LaCoSb in Cmcm by r2SCAN -> average Bader charge of La 1.46 e, average Bader charge of Co -0.37 e, average Bader charge of Sb -1.09 e
Mo2Co6P3 in Pmmn by r2SCAN -> average Bader charge of Mo 0.82 e, average Bader charge of Co 0.11 e, average Bader charge of P -0.76 e
BiInS2 in R-3m by r²SCAN+rVV10 -> average Bader charge of Bi 0.51 e, average Bader charge of In 1.44 e, average Bader charge of S -0.98 e
NbMnSi in P4/nmm by r2SCAN -> average Bader charge of Nb 0.97 e, average Bader charge of Mn 0.15 e, average Bader charge of Si -1.12 e
Mg4SnBi in C2/c by r2SCAN -> average Bader charge of Mg 1.39 e, average Bader charge of Sn -3.15 e, average Bader charge of Bi -2.41 e
La3Pt4Ge6 in P21/m by r2SCAN -> average Bader charge of La 1.60 e, average Bader charge of Pt -1.24 e, average Bader charge of Ge 0.03 e
ZnNiGe2O6 in P21/c by r²SCAN+U -> average Bader charge of Zn 1.40 e, average Bader charge of Ni 1.39 e, average Bader charge of Ge 2.47 e, average Bader charge of O -1.29 e
Sc3Sn7 in Cmmm by r2SCAN -> average Bader charge of Sc 1.42 e, average Bader charge of Sn -0.61 e
Er3Si3O10F in P21/c by r2SCAN -> average Bader charge of Er 2.30 e, average Bader charge of Si 3.32 e, average Bader charge of O -1.60 e, average Bader charge of F -0.81 e
Sr3Pt2Sn3 in C2/m by r2SCAN -> average Bader charge of Sr 1.38 e, average Bader charge of Pt -1.27 e, average Bader charge of Sn -0.53 e
VPd3Au2 in C2/m by r2SCAN -> average Bader charge of V 1.13 e, average Bader charge of Pd -0.22 e, average Bader charge of Au -0.24 e
BiSc4Te3 in Cmmm by r²SCAN+rVV10 -> average Bader charge of Bi -1.62 e, average Bader charge of Sc 1.52 e, average Bader charge of Te -1.49 e
antiperovskite Mn3PtN in Pm-3m by r2SCAN -> average Bader charge of Mn 1.05 e, average Bader charge of Pt -1.53 e, average Bader charge of N -1.63 e
CsTeF6 in R-3m by r2SCAN -> average Bader charge of Cs 0.96 e, average Bader charge of Te 3.22 e, average Bader charge of F -0.70 e
La12Fe6In in Im-3 by r2SCAN -> average Bader charge of La 0.80 e, average Bader charge of Fe -1.22 e, average Bader charge of In -1.86 e
CsPuF4 in Pnma by r²SCAN+U -> average Bader charge of Cs 0.91 e, average Bader charge of Pu 2.35 e, average Bader charge of F -0.82 e